Zr (P63/mmc), B interstitial migration, at the highest-energy saddle point for 3D diffusion, B coordinated by 6 Zr
functional: DFT (r2SCAN)
partial charge on boron from Bader analysis: -1.92 e
Bader atomic volume of boron: 16.5 Å3

CW (P-6m2), B bound to the W vacancy, nearest neighbors of B: 2 C
functional: DFT (r2SCAN)
partial charge on boron from Bader analysis: 1.14 e
Bader atomic volume of boron: 5.0 Å3

F-terminated monoclinic HfO2(001) (7.6 bridging F/nm²), B atom (bonded to 3 F, and to O of the surface) of intact adsorbed BF3, surface concentration Γ = 0.95 nm⁻²
functional: r2SCAN on r2SCAN+rVV10 geometries
remark: one of several forms of this termination; the surface is metastable, as it has a lower form
Bader charge on B in the ground state: 2.46 e
Bader charge of B with the core hole (hole charge included): 2.31 e
screening electrons gained by the adsorbate with the core hole (Bader count, which overstates charge transfer): 0.48

fluorinated wurtzite ZnO(10-10) with 11.9 F per nm², B atom (in BCl2; bonded to 2 Cl, and to O of the surface) of reacted BCl3 (split into BCl2 (on O) and Cl (on Zn)), surface concentration Γ = 0.75 nm⁻²
functional: r2SCAN on r2SCAN+rVV10 geometries
remark: the surface is metastable, as it has a lower form; other products may be lower
Bader charge on B in the ground state: 2.16 e
Bader charge of B with the core hole (hole charge included): 1.14 e
screening electrons gained by the adsorbate with the core hole (Bader count, which overstates charge transfer): 0.54

CoSi2 (Fm-3m), brittle cleavage on a (111) plane containing an interstitial boron layer, CaF2-type structure, B areal density 2.05 nm⁻² or 1 per 4 in-plane primitive cells, neutral supercell, cut between layers spaced 1.53 Å, Si outermost on both faces, B residing on the relaxed cleaved surface
functional: DFT (r2SCAN)
partial charge on boron from Bader analysis: -0.95 e
d_min(B-Si): 1.954 angstrom
height of boron relative to the outermost substrate atom: 0.20 angstrom

bare Mo(110), B atom (in B2H5; bonded to 3 H and B, and to 3 Mo of the surface) of the adsorbed product of the step B2H6 → H* + B2H5* (B2H6 dissociates at its B-H bond), coverage 0.89 per nm²
functional: r2SCAN on r2SCAN+rVV10 geometries
remark: the product may have lower forms
Bader charge on B in the ground state: 0.77 e
Bader charge of B with the core hole (hole charge included): -0.62 e
screening electrons gained by the adsorbate with the core hole (Bader count, which overstates charge transfer): 1.02

zinc-blende GaAs (F-43m), As on Ga's site next to B on Ga's site, charge +2, atom: B with 4 As at 2.15 to 2.20 Å, part of the defect
functional: DFT (r2SCAN)
ground-state Bader charge of B: 0.23 e

wurtzite GaN (P63mc), B on Ga's site next to S on N's site, charge +1, atom: B with 3 N at 1.59 to 1.60 Å and 1 S at 2.08 Å, part of the defect
functional: DFT (r2SCAN)
ground-state Bader charge of B: 2.12 e

BN (F-43m), S on N's site next to a vacancy of B, charge -2, atom: B with 3 N at 1.55 to 1.56 Å and 1 S at 1.79 Å, 1.8 Å from the defect
functional: DFT (r2SCAN)
ground-state Bader charge of B: 2.08 e
change in B Bader charge relative to the perfect crystal: -0.11 e

interstitially incorporated B in amorphous NbN, optimized from starting points in the largest free-volume pockets, avg. over sites
functional: DFT (r2SCAN)
remark: a learned potential made the glass
B Bader charge at the local minimum: 0.74 e
V_Bader(B) at the energy minimum: 6.3 Å3
local magnetic moment of B in the relaxed position: 0 Bohr magnetons
separation of the boron atom from its closest neighbor in the relaxed state: 1.47 angstrom

B substituted at the Ta position in non-crystalline Ta4N, site average
functional: DFT (r2SCAN)
remark: a learned potential made the glass
atoms-in-molecules (AIM) charge on B: -1.13 e
volume of the Bader basin of B: 12.9 Å3
local moment on the B atom: 0 Bohr magnetons
shortest interatomic distance from B: 2.09 angstrom

Mo2C (Pbcn), interstitial B, most stable site, B next to 6 Mo and 2 C
functional: DFT (r2SCAN)
partial charge on boron from Bader analysis: -0.84 e
Bader atomic volume of boron: 8.2 Å3

NTi2 (P42/mnm), B bound to the Ti vacancy, nearest neighbors of B: 1 N
functional: DFT (r2SCAN)
partial charge on boron from Bader analysis: -0.36 e
Bader atomic volume of boron: 11.7 Å3